magnesium monoxide, nickel on the magnesium site, charge 0, spin 1, about Oh symmetry
functional: DD-PBE0 on HSE06 geometries
net spin on all the Mg atoms: 0.01 electrons
net spin on all the Ni atoms: 1.76 electrons
net spin on all the O atoms: 0.23 electrons